ωB97X-D3(BJ) gives gaseous BiBr3⁺ (doublet, cation of: bismuth tribromide) a minimum center–ligand bond length r(Bi–Br) of 2.482 Å, a center-to-ligand d_max(Bi–Br) of 2.627 Å, a minimum Br-Bi-Br angle of 66 degrees and a ∠(Br–Bi–Br)_max of 98 degrees.